First-principles data

We ran rev-vdW-DF2 on NO adsorbed on Ru(0001) precovered with 1.9 chd per nm² (1.59 nm² cell, chd: 1,3-cyclohexadiene) and found that its shortest bond from adsorbate N to surface Ru is 2.02 Å and its N-O bond length within the adsorbate is 1.25 Å.